DFT results

NbTaK<sub>2</sub>O<sub>6</sub> (P4/mmm, tetragonal), titanium dopant on a tantalum site, 1 in 4 | DFT (LDA) (remark: doubtful) | substitutional energy 2.12 eV
CdPb<sub>2</sub>S<sub>2</sub>Se (P3m1, trigonal), indium dopant on a cadmium site, 1 in 4 | DFT-PBE (remark: doubtful) | substitutional energy 0.33 eV
PtS-type platinous oxide, gold dopant on a platinum site, 1 in 16 | DFT-PBEsol (remark: doubtful: it includes the strain energy of another functional's geometry) | substitutional energy 0.53 eV
InAlN<sub>2</sub> (Cm, monoclinic), arsenic dopant on a nitrogen site (site 4 of 4), 1 in 16 | DFT-PBE | substitutional energy 2.63 eV
gallium mononitride (GaN), iron dopant on a gallium site, 1 in 24 | MACE-MPA-0 (machine-learned potential) | substitutional energy 2.45 eV
Cd2GeSiO6 (R3), Bi substituting for Si, 1 in 4 | PET-OMat-S (machine-learned potential) | substitutional energy 5.81 eV
Hg<sub>3</sub>Cd<sub>3</sub>S<sub>2</sub>Se<sub>4</sub> (P3m1, trigonal), bromine dopant on a selenium site (site 2 of 4), 1 in 12 | DFT-PBEsol (remark: doubtful: it includes the strain energy of another functional's geometry) | substitutional energy -0.10 eV
Si3Ge5 (P-43m), As substituting for Si, 1 in 12 | MACE-MPA-0 (machine-learned potential) | substitutional energy 0.00 eV